Computed values

When Al on Hf's site next to Lu on Hf's site in monoclinic HfO2 (space group P21/c) (charge -2, atom: Lu with 7 O at 2.14 to 2.41 Å, part of the defect) is calculated with PBEsol ΔSCF on r²SCAN geometries (remark: such values missed their lab check, which had only other elements), the Lu 4d XPS chemical shift vs. Lu on the Hf site (q = -1) is 0.01 eV.